Calculated properties

O vacancy decorated with 2 H atoms in the interfacial region of HfO$_2$ on Ge(001), a-HfO$_2$ region, 0.4 Å from interface 1 (top face of Ge(001) facing HfO$_2$)
functional: r2SCAN
remark: one site in one model; includes a wider rearrangement of the stack; not checked against measurements
binding energy (positive if bound) relative to 2 separate atoms of interstitial H 1.4 Å into the amorphous HfO2 (Fermi level at the CBM of Ge): -0.22 eV